First-principles data

otherwise clean Si(001)-2×1, reaction PH* → P* + H* (decomposition of an adsorbed fragment; the group's H moves to a surface Si atom that is bonded to its site) bridging neighbouring atoms of two dimers in one row (Si and Si), 2.36 nm² cell by HSE06-D3(BJ)//r²SCAN+rVV10 (remark: not checked against measurements; the surface rearranged as it relaxed) → E_rxn to the product, at the best site located -1.17 eV
an extra Na atom in amorphous Nb2O5, charge +1, Fermi level at mid-gap, mean over cells' lowest sites by r²SCAN+rVV10 on r²SCAN geometries (remark: not checked against measurements; a learned potential made the glass) → solution energy referenced to bulk Na -3.67 eV, solution energy relative to an isolated Na atom -4.80 eV
loss of one Cl atom from adsorbed SiH2Cl2 to the surface, forming SiH2Cl* and Cl*, on Si-terminated NiSi2(111) by harmonic transition-state theory on optB88-vdW//rev-vdW-DF2 (remark: the same calculation in rev-vdW-DF2 missed its lab check on barriers) → lg(k_fwd/s⁻¹) at 200 °C 6.0, lg(k_fwd/s⁻¹) at 300 °C 7.1, lg(k_fwd/s⁻¹) at 400 °C 7.8, log10 of the site-normalized backward rate constant in s⁻¹ at unit coverages, 300 °C -0.2, log10 of the reactive sticking coefficient at 300 °C -5.1
Cl loss from SiClN(C(CH3)(NCH3))(CH3)* to give SiN(C(CH3)(NCH3))(CH3)* + Cl* on the Ni/Si-terminated (111) facet of NiSi by rev-vdW-DF2 (remark: this method missed its lab check; the surface itself rearranges) → energy barrier for the surface reaction from the adsorbed initial state 0.12 eV
dissociative electron capture by TaS to give Ta + S⁻ in the gas phase by r²SCAN-D4//ωB97X-D3(BJ) (remark: not checked against measurements; includes a large, rough spin-orbit shift; a ground state's spin is unsure; an atom's spin-orbit lowering may be too small) → thermodynamic threshold (T = 0 K) 3.43 eV
180° domain wall on the (010) plane of Pca2_1 Hf0.5Zr0.5O2, with the tetragonal pattern reversed and the polar layers in register, which is locally Pbca, cations ordered in planes that alternate along c by r²SCAN+rVV10 → ⟨d(Hf)⟩ in the domain interior 2.144 Å, ⟨d(Zr)⟩ in the domain interior 2.159 Å, average hafnium bond length at the domain wall 2.142 Å, average zirconium bond length at the domain wall 2.158 Å, mean hafnium bond length at the transition state of the moving domain wall 2.133 Å, mean zirconium bond length at the transition state of the moving domain wall 2.148 Å
gaseous MoOI4 by PBE0-D3(BJ) → coordination bond length Mo-O, central atom to ligand 1.632 Å, shortest Mo-I bond length (center to ligand) 2.630 Å, d_max(Mo-I), center to ligand 2.753 Å, IAO atomic charge at the Mo centre 0.99 e, q(Mo) of the central atom from Bader analysis 1.74 e
aqueous cleavage of the Y-O bond of Y(OH)2(H2O)-OSi(OH)3 (a cluster model of a silicate of Y) by acid hydrolysis with H3O⁺, hydrolysis in 1 M etchant with 3 extra explicit solvent waters by ωB97M-V/C-PCM//B3LYP-D4 (remark: this method missed its lab check; the change with temperature is unreliable; the metal has fewer neighbors than in many solids, so may react far more easily than its film; the metal may hold too few waters; ωB97M-V's barriers on metals are below measured ones; forms with a further bridge, which can be much lower, were left out) → lg(k/s⁻¹) per bond from Eyring theory at 80 °C and c(etchant) = 1 mol/L 5.9, lg(k/s⁻¹) per bond from Eyring theory at 160 °C and c(etchant) = 1 mol/L 7.1